## amorphous SiO2 with a methylated surface, used as a model of SiOCH, having 2.8 Si-CH3 and 1.4 OH per square nanometer, reaction PH3 → PH2* + H* (with the H going to the surface's O, opening one of the surface's Si-O bonds), cell footprint 1.45 nm²
rev-vdW-DF2//r2SCAN+rVV10 results
remark: not checked against measurements; one patch of a glass that a learned potential made; the slab may have a lower form
reaction energy from the separated reactants to the adsorbed products: 1.45 eV

## amorphous carbon-doped silicon oxide (SiCOH) with a methyl/Si molar ratio of unity (represented by Si22C22O33H66), reaction Si-CH3 + NH3 → Si-NH2 + CH4 of one molecule with one Si-CH3 bond, for one representative 1.84 Å Si–C bond, attacked Si coordinated by 3 O and 1 C, leaving C by 3 H and 1 Si, at 109°, 111° and 113° to the breaking bond
PBE0-D3(BJ) on r2SCAN+rVV10 geometries results
remark: the same calculation in r2SCAN+rVV10 missed its lab check on reaction energies; the glass is a bond-switching model
E(reacted glass) + E(gas-phase by-product) − E(pristine glass) − E(gas-phase reactant): -0.65 eV

## the reaction SiH2OCH3* → CH3O* + SiH2* on Si-terminated NbSi2(10-12)
RPBE//rev-vdW-DF2 results
remark: not checked against measurements; the surface itself rearranges
reaction energy E_rxn, non-interacting separate adsorbates: -0.36 eV

## CH3C(CH2)N* + O* → CH3C(CH)N* + OH* on Mo(110)
r2SCAN+rVV10//rev-vdW-DF2 results
remark: not checked against measurements
reaction energy E_rxn, non-interacting separate adsorbates: 0.70 eV